Compound	Case	Theory	Bond angle ∠(O–Ge–O) [deg]
gaseous GeH2(OMe)2⁺	doublet, cation of: dimethoxygermane	ωB97X-D3(BJ)	102